At the DFT (r2SCAN) level, Zr₂MnN₃ (#71) shows a magnetic moment of 0.00 μB per atom. At the r2SCAN+rVV10 level, CoScGeH₂ (#187) shows a magnetic moment of 0.00 μB per atom. According to DFT (PBE), Pd₃PbO₄ (#223) has a magnetic moment of 0.00 μB per atom. At the DFT (r2SCAN) level, Co₂Mn₂N (#123) shows a magnetic moment of 2.12 μB per atom. According to DFT (r2SCAN), Mn₃La₂O₉ (#65) has a magnetic moment of 0.00 μB per atom. According to DFT (PBE), NaBaScBr6 (P-31c) has a magnetic moment of 0.00 μB per atom. At the DFT (r2SCAN) level, InNi₂Y (#51) shows a magnetic moment of 0.00 μB per atom. According to r2SCAN+rVV10, TcMoCl₇ (#1) has a magnetic moment of 0.00 μB per atom. At the DFT (PBE) level, La2Cd3Pb3 (Pmmm) shows a magnetic moment of 0.00 μB per atom. At the PBE0 level, Li₂SiO₃ (#36) shows a magnetic moment of 0.00 μB per atom. According to DFT (r2SCAN), AlRbF₄ (#63) has a magnetic moment of 0.00 μB per atom. According to DFT (r2SCAN), InAuLa (#62) has a magnetic moment of 0.00 μB per atom. According to DFT (r2SCAN), CuSr₂Si₃ (#191) has a magnetic moment of 0.00 μB per atom. At the DFT (r2SCAN) level, Mo₄WN₃ (#187) shows a magnetic moment of 0.00 μB per atom. According to DFT (r2SCAN), LiSi2BN4 (Pc) has a magnetic moment of 0.00 μB per atom. According to r2SCAN+rVV10, Na₂SiN₂ (#72) has a magnetic moment of 0.00 μB per atom.